Calculated properties

Within HSE06 hybrid DFT, the complex formed by substitutional zinc and substitutional selenium (ZnSi–SeSi) in silicon (Si) (charge +1, spin 1/2, about Cs symmetry, nucleus: Se with 3 Si at 2.44 to 2.45 Å and 1 Zn at 2.62 Å, part of the defect, 3.99 Å from the atom with the most spin) (remark: probably depends on the cell's size; the isotropic part lacks core polarization; in a test radical the isotropic part was over 25% off the all-electron value) is found to have a ⁷⁷Se isotropic hyperfine constant a_iso of -14.8 MHz and an anisotropic ⁷⁷Se hyperfine coupling constant b (A∥ = a + 2b) of 2.89 MHz.